DFT results

| Formula | Symmetry | Case | Method | Remark | Result |
|---|---|---|---|---|---|
| Bi$_4$MnS$_7$ | #12 | - | r²SCAN+rVV10 and PBEsol+U | - | electronic permittivity 13.8; ionic permittivity 72.3; refractive index 3.71; birefringence 0.563; reflectance below the gap 0.331; electronic polarisability 56.1 Å³ per formula unit |
| ZrGe2O6 | C2/c | - | r²SCAN | - | strongest infrared line 674 cm-1; strongest infrared line's intensity 1476 km/mol; total infrared intensity 7785 km/mol; highest polar longitudinal frequency 990 cm-1 |
| GaGeSe | #166 | - | r²SCAN+rVV10 and r²SCAN | - | electron Frohlich coupling 0.141; electron polaron binding 3.9 meV; electron polaron mass 0.10 m_e; hole Frohlich coupling 0.273; hole polaron binding 7.6 meV; hole polaron mass 0.21 m_e |
| PbYCuS$_3$ | #62 | temp. 300 K | r²SCAN | - | lattice thermal conductivity 0.69 W/(m K); isotopically pure lattice thermal conductivity 0.70 W/(m K); lattice thermal conductivity in 100 nm grains 0.66 W/(m K); lattice thermal diffusivity 0.39 mm²/s; isochoric heat capacity 1.79 MJ/(m³ K); heat capacity weighted anharmonic linewidth percent of frequency 7.0 |
| YAgW$_2$O$_8$ | #12 | temp. 300 K | r²SCAN | - | frequency below which heat is carried in 100 nm grains (50%) 80 cm-1; frequency below which heat is carried in 100 nm grains (90%) 429 cm-1 |
| KCdCl$_3$ (potassium cadmium trichloride) | #62 | temp. 300 K | r²SCAN+rVV10 | - | lattice thermal conductivity 0.90 W/(m K); isotopically pure lattice thermal conductivity 0.91 W/(m K); lattice thermal conductivity in 100 nm grains 0.80 W/(m K); lattice thermal diffusivity 0.57 mm²/s; isochoric heat capacity 1.59 MJ/(m³ K); heat capacity weighted anharmonic linewidth percent of frequency 5.6 |
| ZrGeF$_6$ | #13 | - | r²SCAN+rVV10 | - | vibrational free energy (50 K) 50 meV/atom; vibrational free energy (100 K) 48 meV/atom; vibrational free energy (200 K) 36 meV/atom; vibrational free energy (298 K) 15 meV/atom; vibrational free energy (600 K) -89 meV/atom; vibrational free energy (1000 K) -284 meV/atom |
| Zn$_2$Si$_2$SbAs$_3$ | #5 | - | r²SCAN | - | isochoric specific heat at 298 K 0.339 J/(g K) |
| α-PbO2 | Pbcn | - | r²SCAN | - | vibrational free energy (50 K) 56 meV/atom; vibrational free energy (100 K) 53 meV/atom; vibrational free energy (200 K) 40 meV/atom; vibrational free energy (298 K) 19 meV/atom; vibrational free energy (600 K) -83 meV/atom; vibrational free energy (1000 K) -274 meV/atom |
| Na$_5$Tb$_4$Si$_4$O$_{16}$F | #82 | - | r²SCAN | signs depend on the cell's orientation | piezoelectric strain coefficient (d14) -1.1 pC/N; piezoelectric strain coefficient (d15) -0.3 pC/N; piezoelectric strain coefficient (d31) -3.0 pC/N; piezoelectric strain coefficient (d36) -4.2 pC/N |
| SrGaSbO | #186 | - | r²SCAN | - | largest shear thickness coupling k2 4.8 %; largest clamped film e31f 0.33 C/m²; largest harvesting figure 0.93 GPa |
| MoFeSi | #216 | - | r²SCAN | may be too low, without LO-TO splitting | highest phonon frequency 441 cm-1 |
| AlB2-type BaGa$_2$ | #191 | - | r²SCAN | - | rms displacement at 298 K (Ba, c) 0.110 Å; rms displacement at 298 K (Ba, perpendicular to c) 0.114 Å; rms displacement at 298 K (Ga, c) 0.127 Å; rms displacement at 298 K (Ga, perpendicular to c) 0.097 Å |
| Pt5GaP | P4/mmm | Ga 2p core level, reference: gallium, in space group 64 | r²SCAN | - | binding energy from the Fermi level 1117.18 eV; binding energy shift 0.78 eV; initial state part of the shift 0.26 eV; screening part of the shift 0.52 eV |
| Ge$_2$O$_3$F$_2$ | #2 | - | r²SCAN | - | vibrational free energy (50 K) 75 meV/atom; vibrational free energy (100 K) 75 meV/atom; vibrational free energy (200 K) 69 meV/atom; vibrational free energy (298 K) 56 meV/atom; vibrational free energy (600 K) -18 meV/atom; vibrational free energy (1000 K) -170 meV/atom |
| Ge2Ta2O8(SO4) | Cc | - | r²SCAN | - | elastic constant (C44) 34.2 GPa; elastic constant (C55) 34.9 GPa; elastic constant (C66) 44.5 GPa; elastic constant (C15) -7.5 GPa; elastic constant (C25) -17.6 GPa; elastic constant (C35) -13.0 GPa |